DFT results

Formula & Space group & System & Functional & Remark & Result \\
\hline
silicon carbide & P6$_3$mc, hexagonal & Sn_Si at a 90° Si-core Shockley partial on the (0001) basal plane, 4H polytype, Burgers vector 1/3⟨1-100⟩, line along ⟨11-20⟩, glide plane (0001), core structure: glide set, with the double-period reconstruction, one defect per 12.3 Å of line & dielectric-dependent r²SCAN hybrid on r²SCAN geometries & the same calculation in r2SCAN missed its lab check in Si & binding energy to the dislocation (positive if they attract, charge 0) 0.97 eV \\
silicon & Fd$\bar{3}$m, cubic & Lomer edge dislocation with an Ti interstitial, Burgers vector 1/2⟨110⟩, line along ⟨110⟩, glide plane (001), core structure: 5/7 ring, one defect per 15.4 Å of line & r²SCAN & this method missed its lab check; the clean core has a lower form, which was corrected for; the crystal between the cell's cores is strongly sheared & binding energy to the dislocation (positive if they attract, Fermi level 0.21 eV above the valence band) 0.32 eV; binding energy to the dislocation (positive if they attract, Fermi level 0.54 eV above the valence band) 0.59 eV \\
gallium arsenide & F$\bar{4}$3m, cubic & As vacancy at the Ga-core 30° Shockley partial, Burgers vector 1/6⟨112⟩, line along ⟨110⟩, glide plane (111), core structure: glide set, with its core atoms paired along the line, one defect per 16.0 Å of line & HSE06 on r²SCAN geometries & the same calculation in r2SCAN missed its lab check in Si; includes the potential of a charged line, which depends on the cell & binding energy to the dislocation (positive if they attract, Fermi level 0.42 eV above the valence band) 1.16 eV; binding energy to the dislocation (positive if they attract, Fermi level 1.27 eV above the valence band) 0.88 eV \\
gallium nitride & P6$_3$mc, hexagonal & substitutional Si on the Ga site at a pure-edge threading dislocation (b = a), Burgers vector 1/3⟨11-20⟩, line along [0001], glide plane (1-100), core structure: 5/7 ring, one defect per 10.4 Å of line & HSE06 on r²SCAN geometries & the same calculation in r2SCAN missed its lab check in Si & binding energy to the dislocation (positive if they attract, Fermi level 1.6 eV above the valence band) 0.83 eV; binding energy to the dislocation (positive if they attract, Fermi level 2.8 eV above the valence band) 2.22 eV \\